Simulation summary

1. bare TiN(100), reaction [C3H5O]* + Ru(EtCp)2 → EtCp* + [C3H5O]Ru(EtCp)* (Ru(EtCp)2 = bis(ethylcyclopentadienyl)ruthenium) at a full inhibitor layer of acetone (bound by acetone → C3H5O* + ½ H2; 3.4 per nm²), 1.78 nm² cell, gas at 10 Pa: transition-state theory on optB88-vdW//r2SCAN+rVV10 (remark: not checked against measurements; from a constrained structure, not a true saddle; with estimated vibrations) kB T² d ln k/dT for the reaction from the adsorbed state at 250 °C 4.71 eV, log k (base 10, k in s⁻¹) for the surface reaction from the adsorbed state at 250 °C -31.9, log10 of the reactive sticking probability at 250 °C -42.7
2. a-SiO2 (4.1 OH/nm²), reaction O-H* + CoCp(CO)2 → O-Co(CO)2* + CpH (CoCp(CO)2 = dicarbonyl(cyclopentadienyl)cobalt) at a full inhibitor layer of (dimethylamino)trimethylsilane (bound by SiMe3(NMe2) + H* → SiC3H9* + C2H7N; 2.8 per nm²), less one molecule per cell,, surface cell area 1.45 nm²: r2SCAN+rVV10 (remark: one patch of a glass that a learned potential made; the slab has a lower form) partial charge of the reacting O atom at the transition state from Bader analysis -1.45 e, partial charge of the reacting H atom at the transition state from Bader analysis 0.42 e, partial charge of the reacting Co atom at the transition state from Bader analysis 0.82 e, partial charge of the reacting C atom at the transition state from Bader analysis -0.15 e
3. a-HfO2 (6.7 OH/nm²), HfCl4 adsorbed on a full inhibitor layer of imidazole (bound by imidazole + OH* → C3H3N2* + H2O; 3.3 per nm²), surface cell area 1.19 nm²: transition-state theory on r2SCAN+rVV10 (remark: not checked against measurements; one patch of a glass that a learned potential made; with estimated vibrations) Arrhenius activation energy Ea,des for desorption of the intact molecule, T = 250 °C 2.14 eV, log10 of the prefactor of molecular desorption in s⁻¹ at 250 °C 18.5, log10(k_des/s⁻¹) for molecular desorption at 150 °C -7.0, log10(k_des/s⁻¹) for molecular desorption at 250 °C -2.1, log10(k_des/s⁻¹) for molecular desorption at 350 °C 1.2
4. tungsten (110) surface with an ordered (2×1) oxygen adlayer in three-fold hollows at half-monolayer coverage, reaction HfCl4 → HfCl3* + Cl* at a full inhibitor layer of (dimethylamino)trimethylsilane (bound by SiMe3(NMe2) → SiC3H9* + C2H6N*; 1.2 per nm²), surface cell area 1.70 nm²: r2SCAN+rVV10 (remark: not checked against measurements) reaction energy before product desorption, relative to the separated reactants -1.60 eV
5. clean Cu(111) surface, reaction [CH3S]* + Ru(tmm)(CO)3 → [CH3S]Ru(tmm)(CO)2* + CO (Ru(tmm)(CO)3 = tricarbonyl(trimethylenemethane)ruthenium) at a full inhibitor layer of methanethiol (bound by MeSH → CH3S* + ½ H2; 6.1 per nm²), 1.48 nm² surface unit cell, gas-phase pressure of 10 Pa: transition-state theory on optB88-vdW//r2SCAN+rVV10 (remark: not checked against measurements; an unconfirmed saddle; with estimated vibrations) log k (base 10, k in s⁻¹) for the surface reaction from the adsorbed state at 250 °C -5.8, log10 of the reactive sticking probability at 250 °C -17.9
6. clean Ru(0001) surface, reaction Si(OH)(OtBu)3 → C12H27O4Si* + H* (by O-H scission; Si(OH)(OtBu)3 = tris(tert-butoxy)(hydroxy)silane) at a full inhibitor layer of aniline (bound by aniline → C6H6N* + ½ H2; 1.9 per nm²), 1.57 nm² surface unit cell, gas-phase pressure of 10 Pa: transition-state theory on r2SCAN+rVV10 (remark: not checked against measurements; with estimated vibrations) kB T² d ln k/dT for the reaction from the adsorbed state at 250 °C 0.58 eV, log10 of the first-order pre-exponential factor for reaction of the adsorbed species in s⁻¹ at 250 °C 13.5, log k (base 10, k in s⁻¹) for the surface reaction from the adsorbed state at 250 °C 7.9, log10 of the rate constant of the reverse reaction in s⁻¹ at 250 °C 5.8, log10 of the reactive sticking probability at 250 °C 0.0
7. molybdenum (110) surface with an ordered (2×1) oxygen adlayer in three-fold hollows at half-monolayer coverage, reaction Hf(NMe2)4 → HfC6H18N3* + C2H6N* (Hf(NMe2)4 = tetrakis(dimethylamido)hafnium) at a full inhibitor layer of aniline (bound by aniline → C6H6N* + ½ H2; 3.9 per nm²), less one molecule per cell,, 1.82 nm² surface unit cell, gas-phase pressure of 10 Pa: transition-state theory on r2SCAN+rVV10 (remark: not checked against measurements; from a constrained structure, not a true saddle; the inhibitors move aside, over an unknown barrier; the product can fall back, so it assumes a further step that takes 1 s; the top may be a constrained point on the way into the layer; with estimated vibrations) log10(r_net / s⁻¹) per site at 150 °C, competing reactions neglected -19.3, log10(r_net / s⁻¹) per site at 250 °C, competing reactions neglected -19.6, log10(r_net / s⁻¹) per site at 350 °C, competing reactions neglected -19.7